Calculated properties

Task: estimate the PBEsol at r2SCAN's lattice result for a C–C defect pair (C_{i}–C_{Si}) in 4H-carborundum (4H polytype, charge -1, Cs symmetry).
Answer: bond length C-C (the shortest at the defect) 1.432 Å